With PBEsol, we obtain for the (101) face of U₂N₂Te (space group I4/mmm) (3.7 Å film) a mean distance to the closest neighbouring atom of 2.305 Å, a film thickness t from the outermost nuclear positions of 1.938 Å and a smallest interatomic separation of 2.124 Å.
Calculations on the (110) face of In₂AsSb (space group Pmc2₁) (3.9 Å film) with r2SCAN yield a mean distance to the closest neighbouring atom of 2.658 Å, a film thickness t from the outermost nuclear positions of 2.355 Å and a smallest interatomic separation of 2.609 Å.